rev-vdW-DF2 gives Co(iPr-amd)2 adsorbed on Si-terminated CoSi2(111) precovered with 0.7 iPr-amd per nm² (1.49 nm² cell, iPr-amd: N,N'-diisopropylacetamidinate) a minimum Co(ads)-Co(surf) bond distance of 2.34 angstrom, a shortest adsorbate-to-substrate Co–Si bond distance of 2.42 angstrom, a shortest adsorbate-to-substrate N–Si bond distance of 1.83 angstrom, a max. C-C bond length (adsorbate) of 1.54 angstrom, a longest C–N bond in the adsorbed species of 1.51 angstrom and a longest Co–N bond in the adsorbed species of 2.11 angstrom.